When Be$_{2}$GaN$_{2}$Cl (space group P$\bar{6}$m2, hexagonal) (lattice parameters set to Be$_{2}$LuN$_{2}$Cl values) is calculated with MS2 (remark: doubtful), the hole mass (harmonic mean over directions) is 0.867 m_e. We ran LDA on ordered Cd$_{0.2}$Hg$_{0.2}$Zn$_{0.6}$S (space group R3m, rhombohedral) (under biaxial strain of -1.5% in the (11$\bar{2}$0) plane) and found that its hole mass (harmonic mean over directions) is 0.355 m_e, its energy relative to the unstrained cell is 3.500 meV/atom and its mean in-plane stress, positive in tension is -1.773 GPa. We ran LAK on Pb$_{5}$CdS$_{6}$ (space group C2/m, monoclinic) and found that its hole mass (harmonic mean over directions) is 0.428 m_e. When LuGe$_{2}$TaO$_{6}$ (space group Fm$\bar{3}$m, cubic) is calculated with PBE, the hole mass (harmonic mean over directions) is 0.991 m_e. When W2Mo2S5Te3 (space group Cm) (-0.75% biaxial strain in the (010) plane) is calculated with PBE+D3(BJ), the hole mass (harmonic mean over directions) is 1.204 m_e, the energy relative to the unstrained cell is 1.062 meV/atom and the mean in-plane stress, positive in tension is -0.969 GPa. When ordered Hf$_{0.5}$Zr$_{0.5}$S$_{1.5}$Se$_{0.5}$ (space group P3m1, trigonal) (+1% uniaxial strain parallel to [0001]) is calculated with PBE+D3(BJ), the hole mass (harmonic mean over directions) is 0.292 m_e, the energy relative to the unstrained cell is 0.228 meV/atom and the uniaxial stress, positive in tension is 0.412 GPa. We ran PBEsol on B$_{4}$SbAs$_{2}$P (space group P$\bar{4}$2m, tetragonal) and found that its hole mass (harmonic mean over directions) is 0.239 m_e. When Pb$_{4}$Sb$_{2}$S$_{5}$Te$_{2}$ (space group R$\bar{3}$m, rhombohedral) (-2.4% [1$\bar{1}$00] uniaxial strain, lateral dimensions fixed) is calculated with vdW-DF-cx (remark: doubtful: the gap is so narrow that the bands may be inverted), the hole mass (harmonic mean over directions) is 0.083 m_e. We ran PBEsol on Ga$_{6}$AlP$_{3}$As$_{4}$ (space group R3m, rhombohedral) and found that its hole mass (harmonic mean over directions) is 0.165 m_e. When ordered ZnSn$_{0.5}$Ge$_{0.5}$O$_{3}$ (space group R3, rhombohedral) (+2.25% (0001) biaxial strain, out-of-plane dimension fixed) is calculated with r2SCAN, the hole mass (harmonic mean over directions) is 2.873 m_e, the energy relative to the unstrained cell is 15.31 meV/atom and the mean in-plane stress, positive in tension is 10.04 GPa. When Ga$_{5}$InN$_{6}$ (space group P3m1, trigonal) is calculated with r²SCAN+rVV10, the hole mass (harmonic mean over directions) is 0.600 m_e. When ordered Al$_{0.5}$Ga$_{0.5}$P$_{0.5}$As$_{0.5}$ (space group Pmc2$_{1}$, orthorhombic) is calculated with PBEsol, the hole mass (harmonic mean over directions) is 0.266 m_e. When a freestanding sheet of SnBiSbTe$_{4}$ (in-plane strain: -1.5%, biaxial) is calculated with PBE, the hole mass (harmonic mean over directions) is 0.176 m_e, the energy relative to the unstrained cell is 3.241 meV/atom and the mean in-plane stress, positive in tension is -1.481 N/m. We ran PBE on Sc$_{4}$AlGaN$_{6}$ (space group C2, monoclinic) (lattice parameters set to Sc$_{4}$AlInN$_{6}$ values) and found that its hole mass (harmonic mean over directions) is 0.462 m_e. We ran PBEsol on CsLuTi$_{2}$O$_{6}$ (space group Amm2, orthorhombic) (pressurized to 4.5 GPa) and found that its hole mass (harmonic mean over directions) is 1.342 m_e. When K$_{2}$VNbO$_{6}$ (space group Fm$\bar{3}$m, cubic) is calculated with WC (remark: doubtful), the hole mass (harmonic mean over directions) is 1.445 m_e.